amorphous SiO2 with 4.1 F per nm², reaction F* + MoOCl4 → MoOFCl4* (bound by one of its O in the place of that F), 1.45 nm² cell / r2SCAN+rVV10 (remark: one patch of a glass that a learned potential made; the slab has a lower form) / d_TS(Mo–F) of the bond formed in the reaction: 2.26 Å / d_TS(O–Si) of the bond formed in the reaction: 1.96 Å / F–Si separation at the saddle point for the bond that breaks: 1.70 Å / lower bound on ν_imag of the transition state: 45 1/cm